Computed values

Ba2AlGe2 (Ibam, No. 72) | r²SCAN | intensity reflection coefficient at 450 nm: 36 % | intensity reflection coefficient at 550 nm: 37 % | intensity reflection coefficient at 633 nm: 39 % | intensity reflection coefficient at 650 nm: 40 %